## PdSeBr (C2/m)
r2SCAN+rVV10 results
⟨d⟩ from the Se site to its 3 NNs: 2.411 Å

## ZrSn3Se8 (Cm)
r2SCAN+D3(BJ) results
⟨d⟩ from the Se site to its 3 NNs: 2.712 Å

## NbSn2PtSe8 (P2/m)
r2SCAN+D3(BJ) results
⟨d⟩ from the Se site to its 3 NNs: 2.643 Å

## V₂FeTeSe₅ (Cm)
rVV10 results
⟨d⟩ from the Se site to its 3 NNs: 2.536 Å

## CrMn₂Se₆ (C2/m)
rev-vdW-DF2 results
⟨d⟩ from the Se site to its 3 NNs: 2.473 Å

## AgC₂Se₂O₆F₆ (P1̄)
r2SCAN+D3(BJ) results
remark: doubtful: two programs disagree under rev-vdW-DF2
⟨d⟩ from the Se site to its 3 NNs: 1.644 Å

## AuPtSe₂ (P2/m)
r²SCAN results
⟨d⟩ from the Se site to its 3 NNs: 2.477 Å

## MnGeSe₄ (C2/m)
r2SCAN+rVV10 results
⟨d⟩ from the Se site to its 3 NNs: 2.516 Å

## ordered Al₂Te₁.₅Se₁.₅ (Cm)
HSE06 results
⟨d⟩ from the Se site to its 3 NNs: 2.441 Å

## CuSe (C2/m)
r²SCAN results
⟨d⟩ from the Se site to its 3 NNs: 2.385 Å

## NbWSe4 (Cm)
r2SCAN+rVV10 results
⟨d⟩ from the Se site to its 3 NNs: 2.567 Å